DFT results

crystal & method & remark & k_hop,down per path (T = 25 °C) [s⁻¹] & k_hop,down per path (T = 100 °C) [s⁻¹] & k_hop,down per path (T = 250 °C) [s⁻¹] & k_hop,down per path (T = 400 °C) [s⁻¹] \\
\hline
single aluminum adatom at an A-type step, with its square microfacet, on Cu(111) & transition-state theory on r2SCAN+rVV10 & this method missed its lab check on barriers & 41000 & 1.6e+06 & 1.1e+08 & 1.1e+09 \\
single Rh adatom at an Ru-substituted A-type step of Rh(111), with every second edge atom replaced by Ru & transition-state theory on RPBE with PBEsol's prefactor & the same calculation in r2SCAN+rVV10 missed its lab check on barriers; the slab's magnetism may be an artefact; the added element's arrangement is assumed & 33000 & 1.2e+06 & 7.8e+07 & 7.7e+08 \\
single Ir adatom at an Ag-substituted A-type step of Ir(111), with every second edge atom replaced by Ag & transition-state theory on PBEsol with r2SCAN+rVV10's prefactor & the same calculation in r2SCAN+rVV10 missed its lab check on barriers; the adatom is metastable, as it's lower once it enters or rearranges the surface; the added element's arrangement is assumed & 8.7e-14 & 1.2e-08 & 0.0080 & 14 \\
single tungsten adatom at an A-type step, with its square microfacet, on Ru(0001) & transition-state theory on RPBE with PBEsol's prefactor & the same calculation in r2SCAN+rVV10 missed its lab check on barriers; the adatom is metastable, as it's lower once it enters or rearranges the surface & 3.5e-09 & 5.5e-05 & 3.3 & 1500 \\